First-principles data

- OH-terminated a-MoO3 (4.1 OH/nm²) as a model for molybdenum native oxide, reaction [C4H9O3P]H* + HfCl4 → [C4H9O3P]HfCl3* + HCl at a full inhibitor layer of butylphosphonic acid (bound by BuPO3H2 + OH* → PC4H10O3* + H2O; 3.4 per nm²), less one molecule per cell,, in-plane cell area 1.46 nm²: rev-vdW-DF2//r2SCAN+rVV10 (remark: not checked against measurements; one patch of a glass that a learned potential made; the reference layer relaxed to a lower form) energy of the adsorbed products relative to the separated reactants -0.96 eV
- cluster of 3 Al atoms on the clean β-Si3N4(0001) surface, lowest-energy non-flat-lying structure: r2SCAN+rVV10 (remark: the surface is metastable, as it has a lower form) shortest Al-Al internuclear distance in the cluster 2.47 Å, shortest bond length to surface N 1.84 Å, ms of the cluster (Hirshfeld, net) 0.9 μ_B, cluster/support interaction energy with the isolated cluster kept at its adsorbed geometry (positive for attraction) 7.58 eV
- monoclinic (P21/c) ZrO2 with Ga on 6.25% of the cation sites and compensating vacancies on 1.56% of the O sites, clamped to the polar phase's (001) plane at +2% biaxial strain, in its own lowest orientation, one quasi-random Zr30Ga2O63 cell: DFT (LDA) (remark: not checked against measurements) direction-averaged clamped-strain static permittivity 19.2, εr,⊥ (static, clamped), long axis and twofold axis in the film's plane 21.5, tr(ε∞)/3 5.20, lowest eigenvalue of the clamped static dielectric tensor 16.4, middle principal static relative permittivity at fixed strain 19.7, maximum principal static dielectric constant, strain-clamped 21.6
- bare Ir(111) slab, Si atom (in SiH; bonded to H, and to 3 Ir of the surface) of reacted SiH2I2 (split into SiH (on Ir), H (on Ir) and 2 × I (on Ir)), areal coverage of 0.98 per square nanometer: PBEsol ΔSCF on r2SCAN+rVV10 geometries (remark: its lab check passed, but had no case like this; other products may be lower) Si 2p3/2 BE (vs. EF, one-point calibration to experiment) 99.70 eV